compound & system & theory & remark & result \\
\hline
clean TiN(100) & reaction RuCpEt(CO)2 → Ru(C5H5)Et(CO)* + CO* (RuCpEt(CO)2 = dicarbonyl(cyclopentadienyl)(ethyl)ruthenium) at a full inhibitor layer of acetylacetone (enol) (bound by Hacac → C5H7O2* + ½ H2; 3.4 per nm²), less one molecule per cell,, 1.78 nm² periodic slab, gas held at 10 Pa & transition-state theory on r²SCAN+rVV10 & not checked against measurements; an unconfirmed saddle; its electronic state is in doubt; the product can fall back, so it assumes a further step that takes 1 s; with estimated vibrations & log10 of the net rate per site in s⁻¹ at 150 °C, ignoring competing reactions -26.3; log10 of the net rate per site in s⁻¹ at 250 °C, ignoring competing reactions -24.4; log10 of the net rate per site in s⁻¹ at 350 °C, ignoring competing reactions -23.1 \\
hydroxylated monoclinic ZrO2(-111), with 4.5 bridging OH per nm² & reaction O-H* + Ru(tmm)(CO)3 → O-Ru(CO)3(tmm·H)* (Ru(tmm)(CO)3 = tricarbonyl(trimethylenemethane)ruthenium) at a full inhibitor layer of ethanol (bound by EtOH + OH* → C2H5O* + H2O; 4.5 per nm²), less one molecule per cell,, 1.33 nm² cell & HSE06-D3(BJ)//r²SCAN+rVV10 & not checked against measurements; other bonds change too & E(adsorbed products) − E(separated reactants) -1.19 eV \\
bare Mo(110) & reaction [C4H12O3Si]* + Mo(CO)6 → [C4H12O3Si]Mo(CO)5* + CO at a full inhibitor layer of butyltrihydroxysilane (bound by Si(nBu)(OH)3 → SiC4H11O3* + ½ H2; 5.2 per nm²), 1.54 nm² cell, gas at 10 Pa & transition-state theory on r²SCAN+rVV10 & not checked against measurements; from a constrained structure, not a true saddle; the final products' energy is unknown; the reference layer relaxed to a lower form; with estimated vibrations & log10 of the net rate per site in s⁻¹ at 150 °C, ignoring competing reactions -56.2; log10 of the net rate per site in s⁻¹ at 250 °C, ignoring competing reactions -46.1; log10 of the net rate per site in s⁻¹ at 350 °C, ignoring competing reactions -39.3 \\
(0001) facet of wurtzite-type ZnO bearing 5.6 bridging hydroxyl (OH) groups per square nanometer & reaction HfCl4 → HfCl3* + Cl* at a full inhibitor layer of butanethiol (bound by BuSH + OH* → C4H9S* + H2O; 5.5 per nm²), surface cell area 1.44 nm² & optB88-vdW//r²SCAN+rVV10 & not checked against measurements; a higher saddle may lie on the way; an unconfirmed saddle; other bonds change too; the polar slab has an unscreened field & saddle-point energy relative to the isolated reactants 2.09 eV; activation barrier from the adsorbed state 2.54 eV \\
amorphous SiO$_2$ with 4.1 OH per 100 Å² of surface & reaction Ru(PhEt)(Et-chd) → Ru(PhEt)* + Et-chd (Ru(PhEt)(Et-chd) = (1-ethyl-1,4-cyclohexadiene)(ethylbenzene)ruthenium) at a full inhibitor layer of (dimethylamino)trimethylsilane (bound by SiMe3(NMe2) + H* → SiC3H9* + C2H7N; 2.8 per nm²), 1.45 nm² periodic slab, gas held at 10 Pa & transition-state theory on HSE06-D3(BJ)//r²SCAN+rVV10 & not checked against measurements; a higher saddle may lie on the way; from a constrained structure, not a true saddle; one patch of a glass that a learned potential made; the constraint may raise the top; the slab has a lower form; the true top may be higher; with estimated vibrations & log10 of the reaction probability per impingement at T = 250 °C -37.5 \\
bare Ru(0001) & reaction [C6H17N2Si]* + HfCp2Me2 → Me* + [C6H17N2Si]Hf(C5H5)2Me* (HfCp2Me2 = bis(cyclopentadienyl)dimethylhafnium) at a full inhibitor layer of bis(dimethylamino)dimethylsilane (bound by SiMe2(NMe2)2 → SiC6H17N2* + ½ H2; 1.9 per nm²), 1.57 nm² cell & r²SCAN+rVV10 & not checked against measurements & E(adsorbed products) − E(separated reactants) 0.25 eV \\
amorphous HfO2 with 6.7 OH per nm² & Hf(NO3)4 adsorbed on a full inhibitor layer of (dimethylamino)trimethylsilane (bound by SiMe3(NMe2) + H* → SiC3H9* + C2H7N; 2.5 per nm²), 1.19 nm² cell, gas at 10 Pa & transition-state theory on rev-vdW-DF2//r²SCAN+rVV10 & not checked against measurements; it binds more strongly between the inhibitors; one patch of a glass that a learned potential made; rates may be too high at low temperature; with estimated vibrations & lg θ$_{eq}$ for molecular adsorption at 250 °C, with no reactions considered -9.3 \\
Si0.5Ge0.5(100)-(2×1), with one Cl on each dimer atom & reaction SiH3Cl → SiH3* + Cl* (opening one of the surface's Si-Ge bonds), 1.22 nm² cell & r²SCAN+rVV10 & one random arrangement of the alloy & newly formed Si-Ge bond length in the product 2.40 Å; newly formed Cl-Si bond length in the product 2.07 Å \\
a-Si$_3$N$_4$ surface bearing 4.3 NH$_2$ groups and 4.3 NH groups per nm² & reaction N-H* + Ru(EtCp)2 → N-Ru(EtCp)* + EtCpH (Ru(EtCp)2 = bis(ethylcyclopentadienyl)ruthenium) at a full inhibitor layer of phenol (bound by phenol → C6H5O* + H*; 1.7 per nm²), less one molecule per cell,, 1.16 nm² periodic slab, gas held at 10 Pa & transition-state theory on optB88-vdW//r²SCAN+rVV10 & not checked against measurements; an unconfirmed saddle; its edge-sharing tetrahedra may be unusually reactive; one patch of a glass that a learned potential made; the slab has a lower form; with estimated vibrations & Arrhenius activation energy referenced to the adsorbed state at 250 °C 2.18 eV; lg(k/s⁻¹) for the reaction starting from the adsorbed state, 250 °C -8.1; common logarithm of the rate coefficient for the reverse process (per second) at 250 °C 9.0; log10 of the reaction probability per impingement at T = 250 °C -17.3 \\
Cu(100) (clean surface) & reaction MoCl5 → MoCl4* + Cl* at a full inhibitor layer of aniline (bound by aniline → C6H6N* + ½ H2; 3.9 per nm²), surface cell area 1.01 nm² & r²SCAN+rVV10 & the inhibitors move aside, over an unknown barrier & Mo–Cl distance of the forming or breaking bond in the activated complex 3.78 Å; Cl–Cu distance of the forming or breaking bond in the activated complex 2.28 Å \\
Si(100)-(2×1), with one H on each dimer atom, carrying the product of MoOF4 → MoOF4* (with new covalent bonds, with further changes of bonds) & reaction MoF4(μ-O)* + H2 → MoHF3(μ-O)* + HF, surface cell area 1.18 nm² & HSE06-D3(BJ)//r²SCAN+rVV10 & not checked against measurements; a higher saddle may lie on the way; other bonds change too; the precursor's own reaction is doubtful; the saddle may be that of another motion & activation barrier from the adsorbed state 0.94 eV; saddle-point energy relative to the isolated reactants 0.88 eV; maximum activation energy from any minimum along the reaction path 1.37 eV \\
bare CoSi2(111), ending in a Si-Co-Si trilayer & reaction aniline → NHPh* + H* (by N-H scission), 1.10 nm² cell & r²SCAN+rVV10 & - & d$_{TS}$(N–H) of the bond cleaved in the reaction 1.44 Å; lower bound on the magnitude of the imaginary vibrational frequency at the transition state 1228 cm-1 \\